ZrSe2, ultrathin sheet; HSE06; calculated direct band gap: 1.875 eV
Ge3Hf3N8 (Pm, monoclinic); PBE+rVV10L; electron effective mass: 0.40 mₑ
NbLi7O6 (R3, rhombohedral), under biaxial strain of +2% in the (0001) plane; HSE06@PBE; calculated direct band gap: 6.005 eV
MgZn4O5 (C2/m), +0.75% uniaxial strain along [001]; r²SCAN+D4 (remark: doubtful); directional harmonic mean hole mass ⟨1/mh*⟩⁻¹: 0.891 mₑ